At the optB88-vdW on rev-vdW-DF2 geometries level, an ordered monolayer of the thiol C8H18S (R-SH → RS* + ½ H2, R = octyl) on Al(111) (clean surface) (4.84 molecules/nm², 1 per cell) (remark: this kind of calculation missed its lab check; such changes were mostly too negative; noisy by about 0.05 eV; a thicker slab binds a little more weakly) shows a work-function modification Δϕ due to the coating of -0.80 eV.
At the r2SCAN+rVV10 on rev-vdW-DF2 geometries level, an ordered monolayer of the sulfonic acid C18H38O3S (R-SO3H → RSO3* + ½ H2, R = octadecyl) on W(110) (clean surface) (4.72 molecules/nm², 1 per cell) (remark: this kind of calculation missed its lab check; such changes were mostly too negative; its size may be too small, as electrons may leak into the layer) shows a work-function modification Δϕ due to the coating of -3.58 eV.